Task: estimate the r²SCAN result for the Ia-3 phase of In2O3 with hafnium incorporated at 1.56% of its indium sites (4.8×10²⁰ dopants per cm³) (neutral dopants in a periodic supercell, site with 6 O neighbours, lattice fixed at the undoped host's r2SCAN values, site symmetry 2) (remark: not checked against measurements; another form is close in energy, and other methods may prefer it).
Answer: average bond length around Hf 2.099 Å, shortest bond length around Hf 2.051 Å, longest bond length around Hf 2.171 Å, Hf off-centering distance 0.00 Å, average bond length of the replaced host atom before doping 2.189 Å and mean linear eigenstrain of the cell 0.052 %